* ordered BaMg2Sn0.5Ge1.5 (P-4m2, tetragonal): r2SCAN nearest neighbours (Mg–Ge) 2.65 Å, nearest neighbours (Mg–Sn) 2.87 Å, nearest neighbours (Ba–Mg) 3.58 Å
* FrAlCr2O8 (P-3m1, trigonal): r²SCAN+U nearest neighbours (Cr–O) 1.60 Å, nearest neighbours (Al–O) 1.88 Å, nearest neighbours (Fr–O) 3.22 Å
* IrTe6I3 (R-3c, rhombohedral): r²SCAN+rVV10 nearest neighbours (Ir–Te) 2.68 Å, nearest neighbours (Te–I) 3.10 Å
* Ac2ScVO6 (P2_1/c, monoclinic): r²SCAN+U nearest neighbours (V–O) 2.00 Å, nearest neighbours (Sc–O) 2.08 Å, nearest neighbours (Ac–O) 2.52 Å